DFT results

According to r²SCAN+rVV10, an N atom (bonded to 4 Mo of the surface) of reacted NF3 (split into N (on Mo) and 3 × F (on Mo)) on bare (110)-oriented molybdenum surface (coverage 0.89 per nm²) (remark: other products may be lower) has a shortest N–Mo bond length to the surface of 1.94 angstrom, a N-Mo bond length to surface (max) of 2.40 angstrom and a height z (z = 0 at the top heavy atom of the adsorbate-free surface) of 1.1 angstrom.